Relaxed structures from a DFT study of an O vacancy near the interface of HfSiO4 on Si(001)

They can include metastable forms and reference structures, such as a clean host or a free molecule. Learned potentials proposed many of the starting structures, and made any amorphous part.

A periodic cell (H4Hf19O87Si123, charge +2), relaxed in r2SCAN:
233
Lattice="10.8885 0 0 0 10.8885 0 -1.2979 0.0441 32.6726" pbc="T T T"
O 9.254 1.432 0.103
O 1.214 3.973 0.065
O 3.602 6.831 0.083
Si 4.833 5.786 0.449
Si 0.224 5.222 0.495
Si 8.112 2.497 0.624
Si 5.68 10.295 0.606
Si 10.368 0.368 0.692
Si 2.546 7.933 0.716
Si 7.446 8.666 0.683
Si 2.279 2.904 0.751
Si 6.527 1.278 1.848
Si 9.318 4.173 1.754
Si 6.456 6.874 1.816
Si 3.856 4.157 1.908
Si 3.826 9.539 1.877
Si 9.219 9.593 1.906
Si 1.044 1.436 2.058
Si 1.104 6.743 2.067
Si 7.891 5.493 3.114
Si 5.197 2.712 3.19
Si 10.572 8.188 3.248
Si 2.462 0.015 3.252
Si 7.893 0.035 3.329
Si 10.582 2.853 3.315
Si 5.121 8.152 3.3
Si 2.514 5.44 3.389
Si 6.572 4.101 4.536
Si 3.813 1.393 4.6
Si 9.248 1.434 4.648
Si 9.201 6.825 4.584
Si 1.091 9.536 4.601
Si 6.507 9.537 4.638
Si 1.089 4.115 4.698
Si 3.826 6.83 4.72
Si 5.155 0.029 5.981
Si 10.629 0.038 5.958
Si 2.45 2.72 6.002
Si 7.888 2.777 5.987
Si 5.223 5.439 5.974
Si 10.586 5.497 5.981
Si 2.434 8.202 6.013
Si 7.869 8.172 5.986
Si 6.528 1.395 7.326
Si 3.83 4.097 7.326
Si 1.062 6.84 7.346
Si 9.257 9.555 7.307
Si 1.091 1.364 7.368
Si 9.253 4.121 7.361
Si 6.54 6.806 7.375
Si 3.803 9.563 7.368
Si 2.447 0.019 8.743
Si 7.89 0.018 8.668
Si -0.275 2.744 8.714
Si 5.183 2.749 8.693
Si 2.449 5.465 8.666
Si 7.903 5.462 8.746
Si -0.284 8.206 8.692
Si 5.164 8.181 8.72
Si 3.841 1.398 10.058
Si 9.226 1.37 10.053
Si 1.117 4.11 10.055
Si 6.524 4.092 10.09
Si 3.779 6.812 10.067
Si 9.267 6.852 10.073
Si 1.073 9.527 10.082
Si 6.555 9.549 10.064
Si 5.195 0.034 11.413
Si 7.863 2.702 11.447
Si 2.507 2.768 11.413
Si -0.241 5.491 11.4
Si 5.149 5.465 11.43
Si 7.904 8.19 11.449
Si -0.309 10.891 11.404
Si 2.427 8.162 11.454
Si 1.119 1.362 12.662
Si 9.263 4.117 12.693
Si 3.837 9.549 12.742
Si 6.505 6.828 12.781
Si 9.251 9.552 12.836
Si 6.502 1.351 12.871
Si 3.842 4.11 12.852
Si 1.079 6.808 12.859
Si -0.198 2.76 13.948
Si 2.44 10.895 14.046
Si 7.858 5.403 14.065
Si 2.483 5.47 14.223
Si -0.307 8.172 14.218
Si 5.182 8.244 14.158
Si 7.866 10.863 14.234
Si 5.16 2.729 14.268
Si 9.348 1.449 15.299
Si 3.671 1.349 15.529
Si 1.083 4.037 15.454
Si 9.085 6.821 15.469
Si 1.169 9.542 15.498
Si 6.604 4.074 15.592
Si 3.887 6.853 15.564
Si 6.531 9.492 15.705
Si -0.495 5.293 16.592
Si -0.112 0.216 16.651
Si 8.368 2.976 16.766
Si 5.638 5.864 16.754
Si 2.053 2.441 16.912
Si 7.311 7.554 16.916
Si 2.787 8.468 16.881
Si 4.902 10.764 16.852
O 9.383 4.186 17.287
O 0.902 1.31 17.447
O 3.886 9.597 17.639
O 0.318 6.203 17.688
H 9.97 10.393 17.676
O 5.347 0.821 18.135
O 8.203 2.02 18.067
H 5.253 5.532 18.152
O 2.471 2.923 18.416
O 2.238 8.066 18.41
O 7.559 7.597 18.562
Hf 0.534 7.175 19.314
Si 4.766 0.996 19.617
O 3.17 0.553 19.715
O -0.162 0.481 19.833
Hf 9 1.772 19.829
O 9.872 8.601 19.8
Hf 3.181 9.341 19.893
Hf 1.522 2.047 19.956
O 9.738 5.911 19.968
O 7.943 0.11 20.088
O -0.126 3.263 20.077
O 5.074 2.442 20.237
O 4.216 5.044 20.348
O 8.322 3.595 20.354
O 1.763 6.178 20.424
Hf 8.194 7.293 20.381
O 1.266 9.199 20.354
Si -0.228 9.87 20.505
O 5.376 10.594 20.482
Si 9.677 4.396 20.648
O 3.959 7.707 20.77
Si 4.2 3.572 21.038
Si 3.269 6.191 21.002
O 2.673 3.102 21.138
Si 6.889 10.517 21.175
O 7.152 6.062 21.537
O 7.165 8.932 21.56
O 1.385 0.919 21.935
O 9.365 1.676 22.03
O -0.688 9.932 22.048
O 3.242 9.795 22.087
O 9.889 4.712 22.228
O 9.303 7.388 22.346
O 6.952 0.647 22.433
O 4.904 3.817 22.513
O 3.273 6.164 22.601
Si 2.657 0.29 22.793
O 3.788 1.368 23.041
Si 8.047 1.734 23.028
Hf 3.875 8.023 23.133
O 7.434 3.196 23.233
Hf 6.531 4.991 23.222
Si 9.664 6.008 23.164
Hf -0.223 0.431 23.295
Hf 7.481 7.915 23.37
O 5.72 7.004 23.499
O 8.242 5.97 24.036
O 0.1 6.098 24.04
O 2.084 7.991 24.117
O 1.792 10.823 24.138
O 8.844 1.076 24.297
Hf 4.5 2.749 24.279
O 4.617 9.158 24.59
O 7.65 9.283 24.661
O 5.814 1.451 24.916
Si 1.268 6.78 24.909
O -0.423 10.086 24.912
O 5.606 4.467 25.112
O 2.385 5.704 25.33
O 2.908 3.137 25.376
Hf 1.444 9.418 25.748
Hf 8.723 10.456 25.823
O 0.626 7.646 26.101
Si 4.617 9.231 26.209
Si 2.436 4.397 26.279
Si 5.826 1.14 26.495
O 3.126 8.924 26.697
O 4.937 10.726 26.763
O 5.679 8.186 26.887
O 7.339 0.765 26.976
O 9.788 1.159 26.967
O 0.969 4.295 26.977
O 5.398 2.524 27.186
Hf 5.631 4.457 27.218
O 1.107 10.529 27.348
O 8.901 9.26 27.379
O 3.513 4.621 27.488
O 7.55 4.673 27.741
Si 0.152 0.768 27.871
O 1.109 2.016 28.367
Si 5.73 7.741 28.467
O 5.108 6.232 28.569
Hf 8.342 1.133 28.736
Hf 0.529 4.097 28.828
O 9.498 3.188 28.918
O 7.304 7.745 28.924
Si 8.427 8.927 28.891
O 3.574 0.924 29.02
Si 8.571 4.583 29.001
O -1.006 5.596 29.069
O -0.64 0.37 29.253
O 4.811 8.726 29.339
Si 2.314 1.742 29.532
O 5.199 3.881 29.517
O 7.808 10.289 29.5
Hf 3.62 5.12 29.701
O 1.535 5.737 29.67
O 7.045 2.102 29.751
O -1.1 8.526 29.767
O 2.363 3.348 29.872
O 1.718 8.896 29.939
Hf 3.405 9.97 29.892
O 7.656 4.559 30.343
Si 6.462 3.43 30.44
Hf 0.068 6.99 30.441
O 1.644 0.67 30.567
Hf 0.212 10.104 30.728
O 3.964 5.419 31.58
O -1.05 6.09 31.742
O 3.97 10.391 31.688
H 6.51 8.363 31.95
O 6.06 3.18 31.973
O 0.396 8.39 32.017
O -0.982 10.793 32.074
H 1.663 2.24 32.318

A periodic cell (H4Hf19O87Si123), relaxed in r2SCAN:
233
Lattice="10.8885 0 0 0 10.8885 0 -1.2979 0.0441 32.6726" pbc="T T T"
O 9.249 1.421 0.135
O 1.196 3.948 0.082
O 3.582 6.824 0.088
Si 4.816 5.779 0.445
Si 0.233 5.227 0.477
Si 8.112 2.497 0.637
Si 5.648 10.278 0.568
Si 10.363 0.35 0.698
Si 2.532 7.934 0.721
Si 7.425 8.656 0.676
Si 2.267 2.887 0.762
Si 6.502 1.266 1.826
Si 9.316 4.179 1.754
Si 6.436 6.868 1.82
Si 3.838 4.151 1.913
Si 3.816 9.53 1.882
Si 9.198 9.579 1.905
Si 1.031 1.421 2.07
Si 1.091 6.738 2.07
Si 7.874 5.484 3.115
Si 5.178 2.698 3.187
Si 7.865 0.026 3.32
Si 10.566 2.846 3.317
Si 5.104 8.145 3.306
Si 10.549 8.174 3.251
Si 2.448 10.888 3.261
Si 2.494 5.431 3.394
Si 6.55 4.09 4.537
Si 3.794 1.385 4.605
Si 9.22 1.427 4.644
Si 9.178 6.815 4.591
Si 1.067 9.524 4.605
Si 6.487 9.53 4.643
Si 1.069 4.106 4.705
Si 3.804 6.822 4.725
Si 5.131 0.019 5.986
Si 10.6 0.029 5.957
Si 2.426 2.709 6.007
Si 7.862 2.765 5.991
Si 5.198 5.427 5.976
Si 10.561 5.485 5.988
Si 2.407 8.191 6.019
Si 7.845 8.163 5.99
Si 6.498 1.385 7.334
Si 3.802 4.088 7.331
Si 9.229 9.547 7.312
Si 1.061 1.355 7.371
Si 9.225 4.111 7.368
Si 1.034 6.829 7.354
Si 6.512 6.797 7.379
Si 3.774 9.554 7.374
Si -0.305 2.731 8.719
Si 5.149 2.739 8.698
Si 2.42 5.453 8.673
Si 7.872 5.452 8.75
Si -0.318 8.194 8.695
Si 5.133 8.17 8.724
Si 2.414 10.897 8.746
Si 7.858 10.894 8.673
Si 3.803 1.39 10.064
Si 9.189 1.36 10.058
Si 1.083 4.1 10.062
Si 6.488 4.084 10.093
Si 3.749 6.802 10.074
Si 9.232 6.842 10.081
Si 1.038 9.516 10.082
Si 6.521 9.535 10.072
Si 5.158 0.025 11.412
Si 7.824 2.695 11.445
Si 2.469 2.76 11.42
Si -0.279 5.477 11.404
Si 5.118 5.456 11.436
Si 2.386 8.149 11.45
Si -0.349 10.874 11.4
Si 7.864 8.172 11.46
Si 1.066 1.355 12.655
Si 9.216 4.11 12.698
Si 3.792 9.539 12.731
Si 6.472 6.808 12.804
Si 9.214 9.536 12.84
Si 6.463 1.348 12.869
Si 3.808 4.106 12.859
Si 1.039 6.795 12.86
Si -0.259 2.742 13.942
Si 2.39 10.89 14.018
Si 7.831 5.385 14.095
Si 5.129 8.232 14.14
Si 2.44 5.46 14.224
Si -0.351 8.147 14.219
Si 7.825 10.857 14.222
Si 5.131 2.729 14.271
Si 9.296 1.435 15.314
Si 1.022 4.02 15.431
Si 3.611 1.354 15.491
Si 9.055 6.804 15.506
Si 1.129 9.534 15.463
Si 6.584 4.046 15.628
Si 3.839 6.852 15.561
Si 6.479 9.486 15.665
Si -0.15 0.191 16.632
Si -0.52 5.266 16.626
Si 5.605 5.866 16.737
Si 8.34 2.924 16.839
Si 4.851 10.773 16.788
Si 1.99 2.433 16.884
Si 7.258 7.582 16.901
Si 2.734 8.482 16.86
O 9.359 4.146 17.312
O 0.871 1.278 17.412
O 3.838 9.621 17.572
H 9.939 10.347 17.644
O 0.358 6.146 17.687
O 5.306 0.867 18.037
O 8.18 1.95 18.132
H 5.202 5.535 18.127
O 2.398 2.968 18.364
O 2.155 8.12 18.369
O 7.474 7.716 18.52
Hf 0.573 7.093 19.356
Si 4.698 1.099 19.503
O 3.104 0.63 19.579
O 9.91 8.507 19.744
O -0.273 0.385 19.84
Hf 8.886 1.604 19.942
Hf 3.154 9.407 19.867
Hf 1.528 2.073 19.959
O 9.86 5.756 19.953
O 5.047 2.541 20.107
O -0.171 3.127 20.056
O 4.295 5.113 20.311
Hf 8.238 7.139 20.255
O 8.309 3.504 20.419
O 1.266 9.175 20.4
O 5.239 10.757 20.434
O 7.802 10.852 20.385
O 1.905 6.25 20.474
O 4.105 7.801 20.477
Si -0.258 9.775 20.516
Si 9.696 4.275 20.665
Si 3.45 6.351 20.939
Si 4.238 3.652 21.001
O 2.702 3.166 21.086
Si 6.572 10.603 21.416
O 7.134 6.078 21.543
O 1.377 0.944 21.895
O 3.273 9.851 22.032
O 9.35 1.657 22.083
O -0.68 9.876 22.078
O 10 4.577 22.233
O 9.494 7.243 22.177
O 6.155 9.243 22.221
O 6.794 0.933 22.484
O 4.977 3.852 22.471
O 3.594 6.428 22.528
Si 2.665 0.32 22.738
O 3.785 1.415 22.981
Hf 7.653 7.953 23.048
Si 8.043 1.803 23.1
Si 9.826 5.943 23.097
Hf 4.303 8.235 23.122
Hf -0.221 0.411 23.287
Hf 6.621 5.089 23.284
O 7.505 3.271 23.403
O 5.93 7.035 23.67
O 0.322 6.101 23.895
O 8.41 5.945 23.958
O 2.336 8.061 24.116
O 1.828 10.86 24.095
Hf 4.554 2.762 24.21
O 8.849 1.06 24.322
O 7.954 9.262 24.441
Si 1.462 6.827 24.777
O 4.649 9.284 24.759
O 5.735 1.426 24.985
O -0.317 10.141 24.967
O 5.619 4.46 25.159
O 2.517 5.717 25.297
O 2.985 3.145 25.351
Hf 1.566 9.425 25.687
Hf 8.762 10.385 25.772
O 0.737 7.658 25.964
Si 2.513 4.413 26.241
Si 4.633 9.276 26.365
Si 5.851 1.143 26.557
O 7.383 0.719 26.937
O 1.038 4.309 26.934
O 3.152 8.963 26.885
O 9.815 1.162 26.957
O 5.718 8.226 26.99
O 4.965 10.759 26.952
Hf 5.681 4.463 27.199
O 5.546 2.533 27.294
O 1.16 10.527 27.33
O 8.9 9.197 27.366
O 3.559 4.6 27.493
O 7.595 4.728 27.746
Si 0.187 0.752 27.834
O 1.128 2.013 28.357
Si 5.761 7.726 28.544
O 5.137 6.218 28.605
Hf 8.38 1.127 28.682
Hf 0.573 4.108 28.776
O 9.543 3.216 28.882
Si 8.445 8.916 28.883
Si 8.617 4.607 28.993
O 7.329 7.73 29.008
O 3.577 0.915 29.056
O -0.955 5.62 29.064
O -0.616 0.358 29.223
O 4.825 8.673 29.447
Si 2.309 1.734 29.539
O 7.839 10.293 29.475
O 5.235 3.868 29.564
O 1.582 5.74 29.644
Hf 3.661 5.093 29.693
O 7.129 2.1 29.77
O -1.083 8.525 29.772
Hf 3.378 9.926 29.837
O 2.37 3.339 29.878
O 1.682 8.848 29.939
O 7.711 4.562 30.346
Si 6.523 3.423 30.442
Hf 0.129 7.006 30.412
O 1.624 0.66 30.566
Hf 0.194 10.105 30.718
O 3.958 5.412 31.59
O -0.985 6.093 31.732
O 3.911 10.344 31.661
O 6.103 3.186 31.977
H 6.504 8.335 31.953
O 0.393 8.411 32.034
O -0.999 10.793 32.07
H 1.653 2.219 32.333

A periodic cell (H4Hf19O87Si123, charge +1, net moment 1 μB), relaxed in r2SCAN:
233
Lattice="10.8885 0 0 0 10.8885 0 -1.2979 0.0441 32.6726" pbc="T T T"
O 9.249 1.443 0.136
O 1.208 3.943 0.06
O 3.599 6.823 0.065
Si 0.251 5.227 0.448
Si 4.83 5.776 0.42
Si 5.63 10.252 0.436
Si 8.103 2.51 0.624
Si 7.441 8.662 0.609
Si 10.353 0.361 0.684
Si 2.285 2.888 0.733
Si 2.552 7.928 0.716
Si 9.329 4.192 1.722
Si 6.484 1.246 1.757
Si 6.458 6.884 1.775
Si 3.844 9.538 1.841
Si 3.85 4.157 1.889
Si 9.193 9.582 1.872
Si 1.046 1.426 2.038
Si 1.107 6.731 2.052
Si 5.199 2.699 3.14
Si 7.894 5.506 3.076
Si 2.475 0.01 3.22
Si 10.566 8.187 3.21
Si 7.861 0.039 3.27
Si 10.585 2.862 3.28
Si 5.132 8.163 3.265
Si 2.513 5.437 3.374
Si 6.569 4.104 4.483
Si 3.813 1.402 4.565
Si 9.229 1.442 4.588
Si 9.197 6.836 4.552
Si 1.086 9.542 4.557
Si 6.505 9.547 4.606
Si 1.086 4.118 4.674
Si 3.829 6.842 4.681
Si 10.62 0.052 5.908
Si 7.885 2.79 5.944
Si 5.226 5.447 5.933
Si 5.155 0.043 5.95
Si 2.452 2.729 5.974
Si 10.583 5.512 5.951
Si 2.432 8.216 5.975
Si 7.871 8.189 5.957
Si 1.079 1.379 7.324
Si 6.526 1.415 7.287
Si 3.829 4.117 7.288
Si 9.246 4.138 7.32
Si 6.536 6.821 7.334
Si 1.06 6.861 7.309
Si 3.796 9.581 7.328
Si 9.256 9.576 7.269
Si 7.893 0.044 8.638
Si 2.452 5.493 8.634
Si 2.44 0.041 8.708
Si -0.277 2.767 8.679
Si 5.18 2.77 8.662
Si 7.9 5.482 8.713
Si -0.285 8.232 8.662
Si 5.16 8.202 8.685
Si 3.831 1.423 10.02
Si 9.224 1.402 10.019
Si 1.113 4.141 10.011
Si 3.777 6.845 10.034
Si 9.259 6.88 10.033
Si 1.073 9.557 10.048
Si 6.546 9.578 10.02
Si 6.518 4.117 10.053
Si -0.302 0.042 11.379
Si 5.187 0.063 11.384
Si 7.858 2.732 11.422
Si 2.505 2.81 11.383
Si -0.242 5.523 11.367
Si 5.149 5.495 11.402
Si 2.429 8.202 11.433
Si 7.894 8.221 11.416
Si 1.125 1.411 12.633
Si 9.255 4.157 12.653
Si 6.493 6.866 12.749
Si 3.837 9.589 12.723
Si 6.487 1.387 12.838
Si 3.842 4.148 12.821
Si 1.075 6.843 12.819
Si 9.24 9.593 12.783
Si -0.212 2.804 13.933
Si 2.463 0.084 14.038
Si 7.862 5.449 14.044
Si 5.17 8.265 14.15
Si 2.486 5.516 14.196
Si -0.311 8.225 14.167
Si 7.849 10.891 14.197
Si 5.158 2.773 14.255
Si 9.32 1.478 15.255
Si 1.08 4.092 15.409
Si 9.079 6.893 15.422
Si 1.157 9.606 15.414
Si 3.688 1.42 15.55
Si 6.611 4.121 15.566
Si 3.852 6.901 15.563
Si 6.528 9.521 15.667
Si -0.144 0.24 16.601
Si -0.472 5.394 16.567
Si 5.622 5.901 16.731
Si 8.406 3.033 16.755
Si 2.007 2.498 16.913
Si 7.312 7.582 16.924
Si 2.735 8.564 16.854
Si 4.921 10.799 16.863
O 9.386 4.284 17.194
O 0.849 1.359 17.33
O 3.894 9.629 17.497
H 9.967 10.393 17.628
O 0.29 6.303 17.659
O 5.48 0.741 18.143
O 8.328 2.13 18.074
H 5.249 5.525 18.116
O 2.049 8.284 18.307
O 2.363 3.029 18.383
O 7.585 7.595 18.547
Hf 0.574 7.224 19.351
O 2.753 0.456 19.583
Si 5.76 0.964 19.715
O 9.802 8.622 19.841
O -0.316 0.439 19.881
Hf 8.97 1.876 19.944
Hf 3.165 9.478 19.948
Hf 1.589 2.003 19.973
O 9.781 5.963 20.035
O 7.322 0.791 20.072
O 4.118 7.691 20.119
O 5.185 2.386 20.221
O -0.133 3.274 20.15
O 4.34 4.977 20.235
O 1.923 6.173 20.23
Hf 8.194 7.333 20.415
O 1.208 9.083 20.437
O 8.338 3.727 20.451
O 5.251 10.477 20.532
Si -0.239 9.839 20.569
Si 9.748 4.449 20.722
Si 3.491 6.304 20.686
Si 4.286 3.528 20.964
O 2.765 3.059 21.103
Si 6.519 10.005 21.635
O 6.99 6.285 21.659
O 1.337 0.929 21.999
O 9.268 1.595 22.068
O 3.136 9.699 22.115
O -0.674 9.886 22.122
O 9.976 4.778 22.301
O 3.504 6.438 22.294
O 9.204 7.388 22.412
O 4.892 3.811 22.49
O 6.891 0.434 22.571
O 5.648 9.059 22.71
Si 2.626 0.236 22.775
O 3.82 1.263 22.97
Si 7.961 1.562 23.078
O 7.297 3.017 23.304
Hf 6.492 4.932 23.32
Si 9.608 6.037 23.253
Hf 7.272 7.86 23.349
Hf 3.969 8.022 23.343
Hf -0.206 0.359 23.369
O 5.636 6.811 23.936
O 1.967 7.926 24.03
O 8.18 5.852 24.053
Hf 4.532 2.622 24.196
O 1.829 10.829 24.174
O 8.837 0.918 24.329
O -0.07 6.17 24.282
O 7.738 9.085 24.741
Si 1.269 6.763 24.937
O 5.719 1.292 24.985
O -0.279 9.964 24.994
O 5.624 4.31 25.151
O 2.388 5.611 25.197
O 3.907 9.065 25.182
O 2.983 3.066 25.34
Hf 1.711 9.379 25.781
Hf 8.82 10.279 25.826
Si 2.499 4.346 26.208
O 0.955 7.616 26.273
Si 5.892 1.062 26.554
Si 4.502 9.209 26.687
O 7.412 0.635 26.942
O 9.802 1.134 26.949
O 1.043 4.244 26.939
O 5.007 10.698 26.993
O 5.647 8.138 27.086
Hf 5.69 4.378 27.211
O 5.587 2.45 27.291
O 1.158 10.565 27.269
O 3.571 4.59 27.431
O 8.952 9.133 27.427
O 3.145 9.071 27.548
O 7.604 4.683 27.729
Si 0.173 0.746 27.832
O 1.113 1.984 28.382
O 5.166 6.114 28.647
Si 5.781 7.62 28.643
Hf 8.372 1.072 28.696
Hf 0.578 4.064 28.786
O 9.546 3.182 28.885
Si 8.446 8.862 28.929
O 3.535 0.813 29.034
Si 8.629 4.579 28.98
O 7.363 7.645 29.028
O -0.939 5.588 29.054
O -0.625 0.299 29.205
O 5.233 3.78 29.532
O 7.812 10.24 29.484
Si 2.307 1.664 29.551
O 1.604 5.687 29.639
O 4.884 8.537 29.605
Hf 3.661 5.022 29.692
Hf 3.328 9.755 29.67
O 7.148 2.053 29.802
O -1.103 8.493 29.834
O 2.398 3.276 29.875
O 1.597 8.739 29.932
O 7.703 4.539 30.322
Si 6.528 3.389 30.428
Hf 0.17 7.001 30.388
O 1.581 0.63 30.582
Hf 0.18 10.08 30.74
O 3.97 5.375 31.578
O 3.847 10.262 31.562
O -0.962 6.096 31.717
H 6.573 8.306 31.915
O 6.096 3.199 31.967
O 0.389 8.417 32.063
O -1.036 10.797 32.051
H 1.685 2.222 32.314

A periodic cell (H4Hf19O87Si123, charge -2), relaxed in r2SCAN:
233
Lattice="10.8885 0 0 0 10.8885 0 -1.2979 0.0441 32.6726" pbc="T T T"
O 9.253 1.435 0.137
O 1.214 3.947 0.07
O 3.583 6.813 0.056
Si 0.244 5.219 0.488
Si 4.812 5.773 0.472
Si 5.628 10.239 0.453
Si 7.436 8.652 0.649
Si 10.355 0.354 0.708
Si 8.104 2.491 0.658
Si 2.544 7.917 0.74
Si 2.281 2.891 0.773
Si 6.48 1.234 1.786
Si 9.323 4.182 1.755
Si 6.448 6.876 1.816
Si 3.843 4.154 1.937
Si 3.84 9.53 1.859
Si 9.194 9.581 1.906
Si 1.043 1.419 2.068
Si 1.102 6.728 2.084
Si 7.894 5.5 3.111
Si 2.478 0.005 3.245
Si 5.202 2.691 3.173
Si 10.563 8.187 3.243
Si 7.861 0.036 3.304
Si 10.584 2.856 3.312
Si 5.124 8.158 3.298
Si 2.512 5.441 3.411
Si 6.573 4.098 4.525
Si 3.818 1.393 4.602
Si 9.229 1.44 4.63
Si 9.198 6.833 4.591
Si 1.09 9.539 4.595
Si 6.504 9.542 4.643
Si 1.086 4.115 4.712
Si 3.828 6.84 4.729
Si 10.625 0.053 5.931
Si 5.158 0.041 5.977
Si 2.459 2.723 5.995
Si 7.892 2.788 5.975
Si 5.228 5.446 5.958
Si 10.586 5.512 5.975
Si 2.435 8.214 6.006
Si 7.875 8.184 5.981
Si 6.535 1.411 7.321
Si 3.836 4.11 7.318
Si 1.064 6.855 7.343
Si 9.262 9.575 7.298
Si 1.088 1.377 7.355
Si 9.256 4.138 7.353
Si 6.543 6.818 7.365
Si 3.803 9.579 7.363
Si 2.459 5.485 8.645
Si 2.45 0.042 8.718
Si 7.905 0.043 8.652
Si -0.265 2.767 8.691
Si 5.192 2.768 8.671
Si 7.913 5.485 8.723
Si -0.278 8.233 8.671
Si 5.168 8.197 8.697
Si 3.846 1.423 10.035
Si 9.24 1.402 10.04
Si 1.127 4.135 10.04
Si 6.561 9.573 10.043
Si 6.535 4.116 10.067
Si 3.785 6.837 10.052
Si 9.272 6.883 10.052
Si 1.081 9.557 10.062
Si -0.281 0.046 11.378
Si 5.2 0.064 11.377
Si 7.874 2.737 11.416
Si 2.523 2.796 11.382
Si -0.23 5.528 11.363
Si 5.167 5.494 11.393
Si 2.436 8.199 11.421
Si 7.915 8.223 11.416
Si 1.154 1.397 12.654
Si 9.275 4.158 12.66
Si 6.516 6.863 12.747
Si 3.839 9.591 12.717
Si 6.506 1.388 12.837
Si 3.865 4.137 12.819
Si 1.085 6.851 12.826
Si 9.266 9.599 12.795
Si -0.176 2.812 13.893
Si 2.479 0.057 14.042
Si 7.881 5.456 14.015
Si 5.19 8.276 14.092
Si 5.18 2.762 14.244
Si 2.505 5.513 14.155
Si -0.291 8.236 14.174
Si 7.875 10.905 14.18
Si 9.361 1.501 15.235
Si 1.101 4.104 15.393
Si 9.083 6.899 15.417
Si 6.644 4.118 15.544
Si 3.891 6.898 15.502
Si 1.186 9.598 15.475
Si 3.706 1.398 15.558
Si 6.533 9.519 15.629
Si -0.457 5.403 16.514
Si -0.108 0.284 16.602
Si 8.441 3.057 16.705
Si 5.653 5.91 16.674
Si 2.796 8.496 16.839
Si 4.945 10.768 16.849
Si 2.043 2.518 16.864
Si 7.304 7.614 16.874
O 9.429 4.289 17.201
O 0.863 1.415 17.393
O 0.314 6.319 17.626
O 3.925 9.594 17.561
H 9.972 10.463 17.626
O 8.342 2.152 18.041
H 5.245 5.557 18.061
O 5.506 0.653 18.18
O 2.451 3.033 18.353
O 2.261 8.093 18.358
O 7.499 7.706 18.515
Hf 0.566 7.161 19.337
O 2.645 0.366 19.576
Si 5.858 1.026 19.692
O 9.81 8.602 19.794
Hf 3.143 9.427 19.824
O -0.281 0.436 19.884
Hf 9 1.87 19.871
Hf 1.614 2.02 19.868
O 7.386 0.8 20.068
O 5.346 2.52 20.097
O 9.907 5.919 20.072
O -0.059 3.256 20.206
O 4.331 5.04 20.349
O 1.876 6.1 20.304
Hf 8.178 7.323 20.334
O 1.208 9.046 20.328
O 8.407 3.701 20.433
Si -0.233 9.814 20.513
O 5.101 10.796 20.688
Si 9.804 4.43 20.759
O 3.97 7.723 20.809
Si 4.374 3.524 20.922
Si 3.344 6.194 20.956
O 2.903 2.93 21.063
O 7.098 6.053 21.543
O 1.412 1.065 22.053
O 9.287 1.616 22.07
O 3.03 9.719 22.07
O -0.555 9.906 22.098
Si 5.454 10.865 22.312
O 9.953 4.745 22.356
O 9.259 7.38 22.362
O 4.972 3.704 22.478
O 6.757 0.84 22.637
O 3.273 6.131 22.564
Si 2.626 0.236 22.76
O 4.142 0.934 22.906
O 5.548 9.365 22.869
Si 8.029 1.76 23.116
Hf 3.874 7.967 23.14
Hf 7.3 8.019 23.105
Hf 6.562 5.063 23.16
Si 9.589 6.06 23.247
Hf -0.198 0.434 23.315
O 7.464 3.226 23.404
O 5.613 6.902 23.61
O 8.144 5.982 24.043
O 1.92 7.95 23.981
O 1.92 0.058 24.206
O 8.872 1.044 24.343
Hf 4.581 2.808 24.282
O -0.093 6.155 24.304
O 7.846 9.294 24.482
Si 1.231 6.803 24.922
O 5.643 1.351 25.004
O -0.236 10.068 24.953
O 3.882 9.003 25.102
O 5.537 4.319 25.208
O 2.919 3.126 25.286
O 2.354 5.68 25.284
Hf 1.737 9.415 25.744
Hf 8.838 10.326 25.753
Si 2.453 4.377 26.229
O 0.903 7.693 26.232
Si 5.869 1.048 26.56
Si 4.49 9.145 26.601
O 7.412 0.678 26.905
O 5.053 10.619 26.926
O 9.809 1.154 26.959
O 1.004 4.232 26.962
O 5.614 8.054 27.02
O 1.178 10.588 27.248
O 5.518 2.412 27.32
Hf 5.655 4.349 27.283
O 8.926 9.135 27.35
O 3.533 4.554 27.455
O 3.143 9.069 27.488
Si 0.18 0.741 27.832
O 7.586 4.632 27.754
O 1.111 1.979 28.405
Si 5.775 7.596 28.595
Hf 8.378 1.059 28.676
O 5.153 6.091 28.66
Hf 0.568 4.05 28.817
O 9.543 3.154 28.914
Si 8.455 8.845 28.862
O 3.529 0.806 29.026
Si 8.62 4.547 29.003
O 7.364 7.629 28.954
O -0.954 5.559 29.064
O -0.621 0.27 29.194
O 7.81 10.216 29.429
O 5.229 3.769 29.545
O 4.896 8.536 29.546
Si 2.306 1.65 29.569
Hf 3.641 5.009 29.749
O 1.592 5.672 29.663
Hf 3.339 9.746 29.676
O 7.138 2.037 29.775
O -1.104 8.472 29.788
O 2.399 3.261 29.903
O 1.61 8.741 29.928
O 7.695 4.511 30.341
Si 6.523 3.357 30.448
Hf 0.155 6.993 30.428
O 1.581 0.617 30.594
Hf 0.175 10.069 30.755
O 3.956 5.361 31.612
O 3.863 10.234 31.552
O -0.974 6.08 31.732
H 6.561 8.296 31.948
O 6.091 3.155 31.975
O -1.046 10.791 32.048
O 0.381 8.402 32.059
H 1.684 2.236 32.344
